Computed values

| Crystal | Space group | Case | Functional | Remark | Result |
|---|---|---|---|---|---|
| gas-phase dissociation AlH2(nBu)⁺ → AlH2 + nBu⁺ (rearranged) | - | - | ωB97M-V//ωB97X-D3(BJ) | not checked against measurements | dissociation energy at 0 K 1.79 eV |
| Si(100)-(2×1) with coadsorbed OH and H (one pair per dimer, all OH along one edge of the dimer row) | - | band of the antisymmetric deformation of CH3 bonded to Si (6 modes per cell) at the reacting site after the step O-H* + SiMe3(NMe2) → O-SiMe3* + HNMe2, A$_{cell}$ = 1.2 nm² | PBEsol | the product may have lower forms | harmonic wavenumber (intensity-weighted mean) 1384 cm-1 |
| W(110) with 8.0 F/nm² on the terrace | - | etch step *WOF + *F → WOF2(g) (the W is an adatom, and takes F from the terrace), A = 1.13 nm² per surface cell | r2SCAN+rVV10 | not checked against measurements; a structure isn't fully relaxed; its electronic state is in doubt; other bonds change too; the open-shell product is less sure | reaction energy (to the separated products) 4.83 eV; desorption energy of the gaseous product (from its lowest adsorbed form found) 4.80 eV |
| gas-phase reaction AsH2(iPr) → AsH + C3H8 | - | - | transition-state theory on r2SCAN-D4//ωB97M-V | not checked against measurements; the products need a change of spin | log10 of the high-pressure rate constant in s⁻¹ (200 °C) -8.6; log10 of the high-pressure rate constant in s⁻¹ (300 °C) -4.8; log10 of the high-pressure rate constant in s⁻¹ (400 °C) -2.1 |
| amorphous In-Zn oxide (In:Zn = 5:1) | - | In atom (with a share of the trapped electrons; neighbours O at 2.09, 2.13, 2.24, 2.30 and 2.48 Å; nearest metal In at 2.82 Å; 5.06 Å from the defect) at interstitial H (charge -1; as a hydroxyl; nearest metals In at 2.4 Å, In at 2.6 Å, In at 2.6 Å, In at 2.9 Å and In at 3.0 Å) | HSE06 ΔSCF on r2SCAN geometries | not checked against measurements; a learned potential made the glass; it may ionize in a larger cell; metals trap two of the electrons, and in HSE06 such forms are almost never as stable as charge +1; includes a lasting rearrangement of the glass; without the cell's charged background, about 0.2 eV higher per unit of positive charge | core-level In 3d binding-energy shift (relative to its element's mean in the defect-free film) -0.49 eV |
| fragmentation of an isolated GaCl(OH) molecule into GaCl⁻ and OH upon electron attachment | - | - | ωB97M-V//ωB97X-D3(BJ) | not checked against measurements | thermochemical threshold energy at 0 K 1.82 eV |
| an adlayer of ScCp on Sc/Si-terminated ScSi(010) (axes c < a < b) | - | 1.6 nm² cell | r2SCAN+rVV10//rev-vdW-DF2 | not checked against measurements | mean formation energy per adsorbate (0.6 per nm², against Sc(s), CH4(g) and H2(g)) 5.07 eV; mean formation energy per adsorbate (4.4 per nm², against Sc(s), CH4(g) and H2(g)) 4.61 eV |
| cubic gallium arsenide | F-43m | He in an interstitial site at the coherent twin boundary with (111) twin plane, a rotation twin, charge 0, relative to its lowest site in the bulk | r2SCAN (VASP) | not checked against measurements | site energy (0.1 Å from the fault's middle towards the anion face, beside 3 Ga and 3 As) -0.192 eV; site energy (2.9 Å from the fault's middle towards the cation face, beside 4 Ga) 0.006 eV; site energy (6.2 Å from the fault's middle towards the anion face, beside 4 As) 0.183 eV; site energy (7.0 Å from the fault's middle towards the cation face, beside 4 As) 0.183 eV |
| adsorbed CH$_3$N(C)CH$_2$ on Al/Co-terminated CoAl(110) | - | - | RPBE//rev-vdW-DF2 | the same calculation in rev-vdW-DF2 missed its lab check | formation energy (against CH4(g), NH3(g) and H2(g)) 4.29 eV |
| hydroxylated m-HfO$_2$(-111) with 2.3 terminal and 2.3 bridging OH groups per nm² | - | band of the torsion of CH3 bonded to Si (one mode per cell) at the reacting site after the step O-H* + SiMe2(NMe2)2 → O-SiMe2(NMe2)* + HNMe2, A$_{cell}$ = 1.3 nm² | rev-vdW-DF2 | such values missed their lab check in r2SCAN+rVV10; the product may have lower forms; less sure, as it couples to atoms that were held | harmonic wavenumber 307 cm-1 |
| gas-phase reaction Al(CH3)3 + Si(NH2)(OSiH3)3 → Al(CH3)2(NH2) + Si(CH3)(OSiH3)3 | - | second reactant: a molecular model of an amino group on oxide; surface modeled: silicon oxynitride | ωB97M-V//ωB97X-D3(BJ) | not checked against measurements | reaction enthalpy at 298 K -40.3 kJ/mol; Gibbs energy of reaction at 100 °C and 1 bar -31.8 kJ/mol; Gibbs energy of reaction at 200 °C and 1 bar -30.3 kJ/mol; Gibbs energy of reaction at 300 °C and 1 bar -28.9 kJ/mol; Gibbs energy of reaction at 400 °C and 1 bar -27.6 kJ/mol |
| MeSO3H adsorbed on hydroxylated monoclinic ZrO2(-111), with 4.5 bridging OH per nm² | - | coverage 0.75 per nm², reacted: split into CH3SO3 (on Zr) and H (on O), 1 O-H bond opened | r2SCAN+rVV10 | not checked against measurements; other products may be lower | reactive adsorption energy from the gas (negative if exothermic) -2.82 eV |
| NO_ads on rhodium (111) | - | - | r2SCAN+rVV10//rev-vdW-DF2 | the same calculation in rev-vdW-DF2 missed its lab check on binding energies; the slab's lower magnetic state isn't used | harmonic free energy of adsorption at 10 Pa (200 °C) -1.51 eV; harmonic free energy of adsorption at 10 Pa (300 °C) -1.26 eV; harmonic free energy of adsorption at 10 Pa (400 °C) -1.01 eV |
| bare NiAl(110) following bromine adsorption, 13.0 × 10¹⁴ cm⁻² Br added | - | removal of one surface atom as Ni(g), A = 0.92 nm² per surface cell | RPBE//r2SCAN+rVV10 | not checked against measurements; a rebuilt layer, which a real surface needn't reach; an upper bound | removal energy (at the easiest site found, with any ligands taken from the surface) 4.57 eV |
| fragmentation of an isolated RuO(OH)$_2$ molecule into RuO(OH)⁻ and OH upon electron attachment | - | - | ωB97M-V//ωB97X-D3(BJ) | not checked against measurements; a ground state's spin is unsure | thermochemical threshold energy at 0 K 1.72 eV |
| bare Mo(110) | - | inhibitor layer of trimethoxy(propyl)silane (bound by Si(nPr)(OMe)3 → SiC5H13O2* + CH2O* + ½ H2), 1.54 nm² cell | optB88-vdW//r2SCAN+rVV10 | r2SCAN+rVV10 missed its lab check on layers' densities and losses; the first product reacted further | saturation coverage (until sites run out or further molecules gain over 1.5 eV less than the first) 2.0 molecules per nm² |